First-principles data

Compound & Symmetry & Case & Method & Result & expt. \\
\hline
Ba4YBi2TaO12 & P2/m, No. 10 & gap: G0W0 & the Bethe-Salpeter equation (on r²SCAN's bands) & binding energy of the lowest singlet exciton by the Bethe-Salpeter equation 0.450 eV; separation of the first bright exciton from the lowest singlet 0.000 meV; separation of the lowest singlet from the first that isn't dark 0.000 meV; total oscillator strength of the first bright exciton 1.46 per nm³; best-polarised oscillator strength of the first bright exciton 4.4 per nm³; height of the lowest singlet exciton above the lowest triplet 93.9 meV & - \\
Ba2ZnN2 & I4/mmm, No. 139 & - & HSE06 & frequency of the strongest Raman line in HSE06 647 cm⁻¹; scattering efficiency of the strongest Raman line above 50 cm⁻¹ in HSE06 1793.3 10⁻⁹ per cm and steradian; scattering efficiency of all the Raman lines above 50 cm⁻¹, longitudinal ones aside, in HSE06 3541.6 10⁻⁹ per cm and steradian; share of the strongest Raman line in the spectrum's area, in HSE06 51 %; highest vibration at Γ, without the longitudinal shift, in HSE06 647 cm⁻¹ & - \\
Sr8Ga2O & C2/m, No. 12 & - & Meep, on r²SCAN+rVV10 & wire-grid extinction ratio at 248 nm 9.4 dB; wire-grid transmittance at 248 nm 37 % & - \\
YAlO & P4/nmm, No. 129 & - & r2SCAN & net moment 0.0 μB per atom & - \\
CuGaSi2As4 & I-4, No. 82 & - & a fit to the RPA's screening (on r²SCAN's bands) & inverse range of the screening 1.22 Å⁻¹ & - \\
CaV2O6 & C2/m, No. 12 & - & r2SCAN & shear modulus 43 GPa; Young's modulus 106 GPa & - \\
Nb3I8 & P3m1 & - & r²SCAN+D4 & shear modulus 14 GPa; Young's modulus 35 GPa & - \\
LiMgBN2 & I-4m2 & - & rev-vdW-DF2 & density 1.83 g/cm³; energy above competing phases 1 meV/atom & LiMgBN2 (tetragonal): density = 1.81 g/cm³ (X-ray density) \\
Bi2O2ICl & P4/nmm, No. 129 & - & HSE06 & computed least direct gap 2.83 eV & - \\
K2NaP & R3m & temperature: 300 & Boltzmann equation in PET-MAD, on a structure that the potential relaxed and DFT didn't & mean lattice thermal conductivity at 300 K by the Boltzmann equation in a learned potential 0.94 W/(m K); lattice thermal conductivity in its best direction at 300 K by the Boltzmann equation in a learned potential 1.13 W/(m K); lattice thermal conductivity in its worst direction at 300 K by the Boltzmann equation in a learned potential 0.58 W/(m K); ratio of the best direction's lattice thermal conductivity to the worst's at 300 K by the Boltzmann equation in a learned potential 1.94; mean lattice thermal conductivity with one isotope of each element at 300 K by the Boltzmann equation in a learned potential 0.94 W/(m K); mean width of the phonons, as a share of their frequency, at 300 K by the Boltzmann equation in a learned potential 6.68 % & - \\
Ru2TiSi & Fm-3m, No. 225 & - & HSE06 & computed least direct gap 1.25 eV & - \\
ordered Cd0.5Zn0.5Sb & Pca2_1, No. 29 & temperature: 600, bands: hse06, carriers: holes, doping: 19 & strained cells' levels (r²SCAN, without spin-orbit coupling) & holes' deformation potential 2.3 eV & - \\